Simulation summary

HSE06 on r²SCAN geometries run on am-InGaZnO4, O atom (bonded to 2 In and 2 Ga; 3.71 Å from the defect) at an O vacancy holding two H (charge +2; as one H on metal and a hydroxyl; the missing O was bonded to 3 In and 1 Zn; nearest metals In at 1.8 Å, Zn at 2.0 Å, In at 2.4 Å, In at 2.6 Å and Ga at 3.5 Å) (remark: such values missed their lab check; a learned potential made the glass; includes a lasting rearrangement of the glass) finished: quadrupole coupling C_Q of ¹⁷O = -2.03 MHz